DFT results

| Crystal | Space group | System | Theory | Remark | Result | experiment |
|---|---|---|---|---|---|---|
| AgCd2InS4 | Cm | Zn substituting for Cd (site 2 of 2), 1 in 8 | HSE06 | - | calculated widest gap in the density of states around E_F 1.293 eV; calculated energy gap between occupied and unoccupied states 1.293 eV | - |
| monoclinic Mo1 O4 Tl2 | C2, No. 5 | W_Mo, on 1 of 4 sublattice sites | AM05 | - | calculated widest gap in the density of states around E_F 3.217 eV; calculated energy gap between occupied and unoccupied states 3.217 eV | - |
| lithium niobate-type ZnGeO3 | - | Te_Zn, on 1 of 8 sublattice sites | r²SCAN0 | - | calculated widest gap in the density of states around E_F 3.062 eV; calculated energy gap between occupied and unoccupied states 3.062 eV | - |
| monoclinic Cd5 Mg2 S8 Zn1 | Cm, No. 8 | Zn_Cd[0] (site 1 of 5), 32-atom host supercell | HSE06 | - | calculated widest gap in the density of states around E_F 2.792 eV; calculated energy gap between occupied and unoccupied states 2.792 eV | - |
| trigonal Ba2 Cd1 O2 S2 Zn1 | P3m1, No. 156 | V_O[0] (next to 1 Cd), 32-atom host supercell | DD-RSH-CAM+SOC | - | calculated widest gap in the density of states around E_F 2.291 eV; calculated energy gap between occupied and unoccupied states 2.291 eV | - |
| orthorhombic Cl1 H2 Lu1 O2 | Pnma, No. 62 | N_O (site 2 of 2), 6.25% N doping | B1WC | - | calculated widest gap in the density of states around E_F 3.035 eV; calculated energy gap between occupied and unoccupied states 2.655 eV; net spin magnetization integrated over the cell 1 Bohr magnetons; maximum local spin moment 0.520 Bohr magnetons | - |
| cubic CdSe | F-43m, No. 216 | - | HSE12s | - | calculated widest gap in the density of states around E_F 1.587 eV; calculated energy gap between occupied and unoccupied states 1.587 eV | band gap = 1.7 eV (zincblende, 300 K) |
| tetragonal Cu2 S4 Sn1 Zn1 | I-42m, No. 121 | Ta_Sn, on 1 of 4 sublattice sites | HSE06 | doubtful: the moment doesn't fit the electron count, so bands are partly filled on this k-mesh | calculated widest gap in the density of states around E_F 0.611 eV; calculated energy gap between occupied and unoccupied states 0.000 eV; net spin magnetization integrated over the cell 0.751 Bohr magnetons; maximum local spin moment 0.507 Bohr magnetons | - |